Calculated properties

| Compound | Space group | Functional | Result |
|---|---|---|---|
| In₆Pd₄Sr | I4̄2m | DFT (r2SCAN) | 4d-projected local density of states at the Fermi level per eV per strontium atom 0.54; 4d-projected local density of states at the Fermi level per eV per palladium atom 0.19; 5s-projected local density of states at the Fermi level per eV per indium atom 0.069; 5p-projected local density of states at the Fermi level per eV per indium atom 0.61 |
| Ag₃F₁₀Rb₄ | I4/mmm | DFT (r2SCAN) | 4d-projected local density of states at the Fermi level per eV per silver atom 0.77; 2p-projected local density of states at the Fermi level per eV per fluorine atom 0.17 |
| HfIn₂Ti₅ | I4/mmm | DFT (r2SCAN) | 5d-projected local density of states at the Fermi level per eV per hafnium atom 0.72; 3d-projected local density of states at the Fermi level per eV per titanium atom 0.86; 5s-projected local density of states at the Fermi level per eV per indium atom 0.012; 5p-projected local density of states at the Fermi level per eV per indium atom 0.21 |
| La3Rh4Sn13 | Pm-3n | DFT (r2SCAN) | 5d-projected local density of states at the Fermi level per eV per lanthanum atom 0.33; 4f-projected local density of states at the Fermi level per eV per lanthanum atom 0.076; 4d-projected local density of states at the Fermi level per eV per rhodium atom 0.18; 5s-projected local density of states at the Fermi level per eV per tin atom 0.039; 5p-projected local density of states at the Fermi level per eV per tin atom 0.24 |